Calculated properties

1. hydroxylated monoclinic ZrO2(-111), with 4.5 bridging OH per nm², reaction O-H* + HfCl4 → O-HfCl3* + HCl at a full inhibitor layer of butanal (bound by butanal + H* → C4H9O*; 3.0 per nm²), 1.33 nm² cell, gas at 10 Pa: transition-state theory on ωB97M-V//r2SCAN+rVV10 (remark: not checked against measurements; a lower path may exist; from a constrained structure, not a true saddle; the top may be a constrained point on the way into the layer; with estimated vibrations) log10 of the rate constant of the reaction from the adsorbed state in s⁻¹ (250 °C) -2.2
2. pristine W(110), reaction [C2H3O2]* + Zr(NMe2)4 → NMe2* + [C2H3O2]Zr(NMe2)3* (Zr(NMe2)4 = tetrakis(dimethylamido)zirconium) at a full inhibitor layer of acetic acid (bound by AcOH → C2H3O2* + ½ H2; 7.4 per nm²), supercell area 1.48 nm², p_gas = 10 Pa: transition-state theory on optB88-vdW//r2SCAN+rVV10 (remark: not checked against measurements; from a constrained structure, not a true saddle; with estimated vibrations) log10 of the rate constant of the reaction from the adsorbed state in s⁻¹ (250 °C) -63.6
3. a-HfO2 with an OH site density of 6.7 sites/nm², reaction O-[C3H9Si]* + Hf(OtBu)4 → O-Hf(OtBu)3* + [C3H9Si]OtBu (Hf(OtBu)4 = tetrakis(tert-butoxo)hafnium) at a full inhibitor layer of (dimethylamino)trimethylsilane (bound by SiMe3(NMe2) + H* → SiC3H9* + C2H7N; 2.5 per nm²), supercell area 1.19 nm², p_gas = 10 Pa: transition-state theory on optB88-vdW//r2SCAN+rVV10 (remark: not checked against measurements; crowded by its periodic images; one patch of a glass that a learned potential made; with estimated vibrations) log10 of the rate constant of the reaction from the adsorbed state in s⁻¹ (250 °C) -10.5
4. a-SiO2 with an OH site density of 4.1 sites/nm², reaction O-H* + MoCl5 → O-MoCl4* + HCl at a full inhibitor layer of 1,2,4-triazole (bound by triazole + OH* → C2H2N3* + H2O; 3.4 per nm²), supercell area 1.45 nm², p_gas = 10 Pa: transition-state theory on rev-vdW-DF2//r2SCAN+rVV10 (remark: not checked against measurements; one patch of a glass that a learned potential made; the slab has a lower form; with estimated vibrations) log10 of the rate constant of the reaction from the adsorbed state in s⁻¹ (400 °C) -11.7